Computed values

Cs2AgAuCl6 (Fm-3m), r2SCAN structure / PBEsol + Boltzmann transport with a constant mean free path (remark: the same calculation in r2SCAN missed its lab check; without dispersion, so weakly bound layers or chains may lie too far apart; the mean Hall coefficient's sign depends on the scattering that is assumed) / ordinary RH (295 K, B → 0): -4.11 ×10⁻¹⁰ m³/C